Calculated properties

When the 180° domain wall parallel to (31-40) in ZnS (wurtzite, P6_3mc) (an IDB* with a kink every 3½ cells, whose step moves those kinks, at -2% biaxial strain across the polar axis) is calculated with GGA-PBEsol (remark: not checked against measurements), the DW energy is 203.5 mJ/m², the Peierls barrier of the domain wall per unit area is 77.7 mJ/m² and the polarization change from one side of the DW to the other is 136.3 μC cm⁻². When the 180° DW on (100) in o-HfO<sub>2</sub> (Pca21) (with the tetragonal pattern kept and the polar layers shifted by half a cell, strained across the polar axis by -3% along a and 0% along b) is calculated with GGA-PBEsol (remark: not checked against measurements), the DW energy is 495.9 mJ/m², the coherent domain-wall motion barrier per step, with O kept in its cation tetrahedron is 13.4 mJ/m² and the ΔP across the wall (O staying in its cation tetrahedron) is 117.0 μC cm⁻². When the 180° domain wall parallel to (10-10) in AlN (wurtzite, P6_3mc) (the zigzag inversion boundary IDB*, at +3% biaxial strain across the polar axis) is calculated with GGA-PBEsol (remark: not checked against measurements), the DW energy is 213.8 mJ/m², the Peierls barrier of the domain wall per unit area is 344.6 mJ/m² and the polarization change from one side of the DW to the other is 237.9 μC cm⁻². We ran GGA-PBEsol on the 180° DW on (110) in o-Hf<sub>0.5</sub>Zr<sub>0.5</sub>O<sub>2</sub> (Pca21) (with the tetragonal pattern kept and the polar layers shifted by half a cell, cations ordered in planes that alternate along b) (remark: not checked against measurements; the cell's two walls differ) and found that its DW energy is 372.2 mJ/m² and its coherent domain-wall motion barrier per step, with O kept in its cation tetrahedron is 28.3 mJ/m². When the 180° DW on (110) in o-ZrO<sub>2</sub> (Pca21) (with the tetragonal pattern kept and the polar layers in register) is calculated with GGA-PBEsol (remark: not checked against measurements), the DW energy is 270.2 mJ/m², the barrier for the whole domain wall to move one step, with oxygen crossing the cation plane is 646.4 mJ/m² and the polarization jump across the wall, with O passing through the cation plane is 132.6 μC cm⁻². We ran PBEsol on r²SCAN+rVV10 geometries on the 180° domain wall parallel to (10-10) in Al<sub>0.926</sub>Mg<sub>0.037</sub>Ti<sub>0.037</sub>N (wurtzite, P6_3mc) (the zigzag inversion boundary IDB*, one random arrangement of 216 sites) (remark: not checked against measurements) and found that its DW energy is 228 mJ/m² and its mean barrier for sideways motion of the flat domain wall by one step is 442 mJ/m². When the 180° domain wall parallel to (10-10) in Al<sub>0.833</sub>Mg<sub>0.083</sub>Ti<sub>0.083</sub>N (wurtzite, P6_3mc) (the zigzag inversion boundary IDB*, one random arrangement of 216 sites) is calculated with r²SCAN+rVV10 (remark: not checked against measurements), the DW energy is 229 mJ/m². When the 180° domain wall parallel to (10-10) in MgTe (wurtzite, P6_3mc) (the zigzag inversion boundary IDB*) is calculated with r2SCAN meta-GGA (remark: not checked against measurements), the DW energy is 65.2 mJ/m², the Peierls barrier of the domain wall per unit area is 160.2 mJ/m² and the polarization change from one side of the DW to the other is 86.9 μC cm⁻². When the 180° domain wall parallel to (21-30) in InN (wurtzite, P6_3mc) (an IDB* with a kink every 2½ cells, whose step moves those kinks, at +4% biaxial strain across the polar axis) is calculated with HSE06 on r²SCAN+rVV10 geometries (remark: not checked against measurements), the DW energy is 178.5 mJ/m² and the Peierls barrier of the domain wall per unit area is 86.3 mJ/m². When the 180° domain wall on (10-10) in wurtzite Al0.583Lu0.417N (the zigzag inversion boundary IDB*, one random arrangement of 216 sites) is calculated with PBEsol on r²SCAN+rVV10 geometries (remark: not checked against measurements), the DW energy is 154 mJ/m² and the mean barrier for sideways motion of the flat domain wall by one step is 256 mJ/m². We ran r²SCAN on r²SCAN+rVV10 geometries on the 180° DW on (010) in o-Hf<sub>0.889</sub>La<sub>0.056</sub>Ta<sub>0.056</sub>O<sub>2</sub> (Pca21) (with the tetragonal pattern kept and the polar layers in register, one random arrangement of 216 sites) (remark: not checked against measurements; a layer may have turned towards the monoclinic phase) and found that its DW energy is 282 mJ/m². When the 180° DW on (010) in o-Hf<sub>0.929</sub>Y<sub>0.036</sub>Nb<sub>0.036</sub>O<sub>2</sub> (Pca21) (with the tetragonal pattern reversed and the polar layers in register, which is locally Pbca, one random arrangement of 168 sites) is calculated with LDA on r²SCAN+rVV10 geometries (remark: not checked against measurements), the DW energy is -49 mJ/m². We ran r²SCAN+rVV10 on the 180° domain wall parallel to (21-30) in Al<sub>0.500</sub>Ga<sub>0.500</sub>N (wurtzite, P6_3mc) (an IDB* with a kink every 2½ cells, whose step moves those kinks, one random arrangement of 216 sites) (remark: not checked against measurements) and found that its DW energy is 348 mJ/m². When the 180° domain wall parallel to (11-20) in LiI (wurtzite, P6_3mc) (the armchair inversion boundary) is calculated with HSE06 on r²SCAN+rVV10 geometries (remark: not checked against measurements), the DW energy is 24.7 mJ/m² and the Peierls barrier of the domain wall per unit area is 27.7 mJ/m². We ran GGA-PBEsol on a 180° (10-10) domain wall in the R3c phase of LiNbO<sub>3</sub> (the X wall, at +1% biaxial strain across the polar axis) (remark: not checked against measurements) and found that its DW energy is 157.6 mJ/m², its Peierls barrier of the domain wall per unit area is 16.4 mJ/m² and its polarization change from one side of the DW to the other is 156.5 μC cm⁻². We ran r2SCAN meta-GGA on t-BaTiO<sub>3</sub>, 180° domain wall, (100) wall plane (with a and b clamped to SrTiO3) (remark: not checked against measurements) and found that its DW energy is 24.2 mJ/m², its Peierls barrier of the domain wall per unit area is 137.6 mJ/m² and its polarization change from one side of the DW to the other is 99.5 μC cm⁻². We ran LDA on r²SCAN+rVV10 geometries on the 180° domain wall parallel to (10-10) in Al<sub>0.500</sub>Mg<sub>0.250</sub>Hf<sub>0.250</sub>N (wurtzite, P6_3mc) (the zigzag inversion boundary IDB*, one random arrangement of 216 sites) (remark: not checked against measurements) and found that its DW energy is 156 mJ/m² and its mean barrier for sideways motion of the flat domain wall by one step is 212 mJ/m². We ran GGA-PBEsol on the 180° domain wall parallel to (31-40) in ZnSe (wurtzite, P6_3mc) (an IDB* with a kink every 3½ cells, whose step moves those kinks, at +3% biaxial strain across the polar axis) (remark: not checked against measurements) and found that its DW energy is 114 mJ/m², its Peierls barrier of the domain wall per unit area is 52.5 mJ/m² and its polarization change from one side of the DW to the other is 110.0 μC cm⁻². We ran PBEsol on r²SCAN+rVV10 geometries on the 180° domain wall parallel to (10-10) in Al<sub>0.917</sub>B<sub>0.083</sub>N (wurtzite, P6_3mc) (the zigzag inversion boundary IDB*, one random arrangement of 216 sites) (remark: not checked against measurements) and found that its DW energy is 241 mJ/m² and its mean barrier for sideways motion of the flat domain wall by one step is 471 mJ/m². We ran GGA-PBEsol on the 180° domain wall on (11-20) in wurtzite GaN (the armchair inversion boundary, at +2% biaxial strain across the polar axis) (remark: not checked against measurements) and found that its DW energy is 326.6 mJ/m², its Peierls barrier of the domain wall per unit area is 262.1 mJ/m² and its polarization change from one side of the DW to the other is 253.0 μC cm⁻². We ran GGA-PBEsol on the 180° domain wall parallel to (21-30) in BN (wurtzite, P6_3mc) (an IDB* with a kink every 2½ cells, whose step moves those kinks, at -2% biaxial strain across the polar axis) (remark: not checked against measurements) and found that its DW energy is 1016.9 mJ/m², its Peierls barrier of the domain wall per unit area is 650.9 mJ/m² and its polarization change from one side of the DW to the other is 441.7 μC cm⁻². When the 180° domain wall parallel to (10-10) in Al<sub>0.574</sub>Zn<sub>0.213</sub>Hf<sub>0.213</sub>N (wurtzite, P6_3mc) (the zigzag inversion boundary IDB*, one random arrangement of 216 sites) is calculated with LDA on r²SCAN+rVV10 geometries (remark: not checked against measurements), the DW energy is 197 mJ/m² and the mean barrier for sideways motion of the flat domain wall by one step is 269 mJ/m². We ran r²SCAN on r²SCAN+rVV10 geometries on the 180° DW on (010) in o-Hf<sub>0.375</sub>Zr<sub>0.625</sub>O<sub>2</sub> (Pca21) (with the tetragonal pattern kept and the polar layers in register, one random arrangement of 216 sites) (remark: not checked against measurements) and found that its DW energy is 328 mJ/m² and its mean barrier for the wall to move one step, held flat (with oxygen staying in its cation tetrahedron) is 35 mJ/m². When the 180° DW on (110) in o-Hf<sub>0.75</sub>Zr<sub>0.25</sub>O<sub>2</sub> (Pca21) (with the tetragonal pattern kept and the polar layers in register, cations ordered with one Zr in each 12-atom cell) is calculated with r2SCAN meta-GGA (remark: not checked against measurements), the DW energy is 346.5 mJ/m², the coherent domain-wall motion barrier per step, with O kept in its cation tetrahedron is 56.5 mJ/m² and the ΔP across the wall (O staying in its cation tetrahedron) is 104.1 μC cm⁻². We ran LDA on r²SCAN+rVV10 geometries on the 180° domain wall parallel to (10-10) in Zn<sub>0.917</sub>Be<sub>0.083</sub>O (wurtzite, P6_3mc) (the zigzag inversion boundary IDB*, one random arrangement of 216 sites) (remark: not checked against measurements) and found that its DW energy is 196 mJ/m² and its mean barrier for sideways motion of the flat domain wall by one step is 279 mJ/m². We ran LDA on r²SCAN+rVV10 geometries on the 180° domain wall parallel to (11-20) in ZnO (wurtzite, P6_3mc) (the armchair inversion boundary, at -4% biaxial strain across the polar axis) (remark: not checked against measurements) and found that its DW energy is 279.5 mJ/m² and its Peierls barrier of the domain wall per unit area is 244.0 mJ/m². We ran HSE06 on r²SCAN+rVV10 geometries on the 180° DW on (010) in o-Zr<sub>0.821</sub>Ti<sub>0.179</sub>O<sub>2</sub> (Pca21) (with the tetragonal pattern reversed and the polar layers in register, which is locally Pbca, one random arrangement of 168 sites) (remark: not checked against measurements) and found that its DW energy is 44 mJ/m² and its mean barrier for the wall to move one step, held flat (with oxygen crossing the cation plane) is 255 mJ/m². When the 180° domain wall parallel to (21-30) in AgI (wurtzite, P6_3mc) (an IDB* with a kink every 2½ cells, whose step moves those kinks, at +3% biaxial strain across the polar axis) is calculated with r²SCAN+rVV10 (remark: not checked against measurements), the DW energy is 15.3 mJ/m², the Peierls barrier of the domain wall per unit area is 16.9 mJ/m², the E<sub>c</sub> for barrierless motion of the whole domain wall (0 K) is 12 MV/cm and the polarization change from one side of the DW to the other is 37.3 μC cm⁻². When the 180° domain wall parallel to (11-20) in Zn<sub>0.750</sub>Ca<sub>0.250</sub>O (wurtzite, P6_3mc) (the armchair inversion boundary, one random arrangement of 240 sites) is calculated with HSE06 on r²SCAN+rVV10 geometries (remark: not checked against measurements), the DW energy is 138 mJ/m² and the mean barrier for sideways motion of the flat domain wall by one step is 85 mJ/m².